crystal  space group  case  method  remark  result
tetragonal NaLiIn₂Te₄ (sodium lithium indium telluride)  I4̄, tetragonal  -  the study of doping limits (r2SCAN, against HSE06's band edges)  -  n-type pinning energy below the CBM 0.47 eV
Ta4Ni2Pt3  Imm2  -  r2SCAN meta-GGA  -  magnetic moment 0.00 μB/atom
hexagonal Sc₆RuTe₂ (scandium ruthenium telluride)  P6̄2m, hexagonal  -  DFT-LDA  -  compression modulus 86 GPa
MgHg3Se4  P-43m  (310) surface  r2SCAN meta-GGA  perhaps lowered by a distortion  surface energy σ 0.24 J m⁻²
monoclinic Rb₃Sc₃PoSe₅  Cm, monoclinic  -  r2SCAN meta-GGA  -  formation enthalpy -1.73 eV/atom
trigonal Sc₃O (scandium oxide)  P3̄m1, trigonal  -  r2SCAN meta-GGA  -  average surface energy of the equilibrium crystal shape 0.82 J m⁻²; area fraction of the dominant facet family in the Wulff shape 48 %; degree of flatness of the equilibrium particle shape 2.14; elongation of the Wulff polyhedron 1; particle sphericity from the Wulff construction 0.83; E_f of a 5 nm nanoparticle -1.386 eV/atom
trigonal Bi₂TeS₂  P321, trigonal  -  HSE06 hybrid DFT  -  computed min. direct gap 1.35 eV
CoSn-type RhPb  -  (0001) surface plane, sites: 1  RPA, on RPBE's structures  -  O adsorption energy (RPA) 0.58 eV; OH adsorption energy (RPA) -0.09 eV; RPA relative adsorption energy Ead(O) − Ead(OH) 0.67 eV
orthorhombic MgIn₂S₄ (magnesium indium sulfide)  Pnma, orthorhombic  -  r2SCAN+rVV10  -  shallow-donor binding energy in the hydrogenic effective-mass approximation 21.4 meV; donor Bohr radius 27.4 Å; static permittivity εs in the screened Coulomb potential of a point charge 12.2
trigonal Na₂NiN (sodium nickel nitride)  P3̄m1, trigonal  -  r2SCAN meta-GGA  -  E_form of the lowest-energy stoichiometric antisite pair 2.52 eV
tetragonal AcVO₄ (actinium vanadium oxide)  I4₁/a, tetragonal  (112) surface plane  r2SCAN meta-GGA  -  surface energy σ 0.79 J m⁻²
hexagonal CaAl₂As₂ (calcium aluminum arsenide)  P6₃/mmc, hexagonal  -  r2SCAN meta-GGA  -  shallow-donor binding energy in the hydrogenic effective-mass approximation 44.6 meV; donor Bohr radius 10.3 Å; static permittivity εs in the screened Coulomb potential of a point charge 14.4
orthorhombic Rb₂AcF₅ (rubidium actinium fluoride)  Cmcm, orthorhombic  -  r2SCAN meta-GGA  -  magnetic moment 0.00 μB/atom
monoclinic Al₂Ge₂O₇  P2₁/c, monoclinic  -  r2SCAN meta-GGA  -  computed min. direct gap 3.95 eV
rhombohedral LaMgSiPS₆  R3, rhombohedral  -  r2SCAN meta-GGA  -  shear modulus G 10 GPa; elastic modulus 25 GPa
trigonal Y₂Zr₆P₉ (yttrium zirconium phosphide)  P3̄1m, trigonal  -  r2SCAN meta-GGA  -  shear modulus G 67 GPa; elastic modulus 166 GPa
cubic Sr₁₆PdTi₁₅O₄₈ (strontium palladium titanium oxide)  Fm3̄m, cubic  -  HSE06 hybrid DFT  -  magnetic moment 0.00 μB/atom
rhombohedral Zr₁₃C₈Se₈  R3̄m, rhombohedral  -  r2SCAN meta-GGA  -  D_calc 6.24 g/cc; E_compound − E_competing phases 55 meV atom⁻¹; cohesive energy 6.60 eV/atom; total density of states (TDOS) at EF 0.18 per eV per atom
triclinic La₇ThTa₇SiO₃₂  P1, triclinic  -  r2SCANh  -  magnetic moment 0.00 μB/atom
Ba2Th5S7  I4/mmm  no spin  r2SCAN+rVV10  -  D_calc 7.81 g/cc; cohesive energy 6.21 eV/atom; total density of states (TDOS) at EF 0.48 per eV per atom
cubic CaSc₂O₄ (calcium scandium oxide)  Fd3̄m, cubic  -  DFT (PBEsol)  -  computed band-gap energy 3.74 eV
In36GaBi35O  Cm  -  r2SCAN meta-GGA  -  formation enthalpy -0.05 eV/atom
SrBi2O4  C2/m  -  r2SCAN+U  -  compression modulus 21 GPa
rhombohedral Zr₁₆N₁₇ (zirconium nitride)  R3̄m, rhombohedral  -  r2SCAN meta-GGA  -  D_calc 6.85 g/cc; total density of states (TDOS) at EF 0.29 per eV per atom
YSc3Hf5Ge8Se24  Cm  -  r2SCAN meta-GGA  -  compression modulus 30 GPa
monoclinic Fe₅As₂Te₂  C2/m, monoclinic  -  r2SCAN meta-GGA  -  average surface energy of the equilibrium crystal shape 0.44 J m⁻²; area fraction of the dominant facet family in the Wulff shape 49 %; degree of flatness of the equilibrium particle shape 1.49; elongation of the Wulff polyhedron 1.91; particle sphericity from the Wulff construction 0.79; E_f of a 5 nm nanoparticle 0.028 eV/atom
monoclinic CsRbSn₂P₂ (cesium rubidium tin phosphide)  P2₁/m, monoclinic  -  r2SCAN meta-GGA  -  volume 34.6 Å3/atom
1T-VSe₂  -  -  r2SCAN meta-GGA  -  formation enthalpy -0.84 eV/atom
triclinic CuPtO₃ (copper platinum oxide)  P1̄, triclinic  -  r2SCAN+U  -  magnetic moment 0.00 μB/atom
trigonal Sc₂Ga₄O₉ (scandium gallium oxide)  P3̄c1, trigonal  -  r2SCAN meta-GGA  -  formation enthalpy -2.64 eV/atom
triclinic Ag₅Hf₂F₁₃ (silver hafnium fluoride)  P1̄, triclinic  -  r2SCAN+rVV10  -  D_calc 7.53 g/cc; E_compound − E_competing phases 10 meV atom⁻¹; cohesive energy 4.70 eV/atom
monoclinic Pd₁₁Ag₂₄Te (palladium silver telluride)  Cm, monoclinic  -  r2SCAN meta-GGA  -  shear modulus G 36 GPa; elastic modulus 97 GPa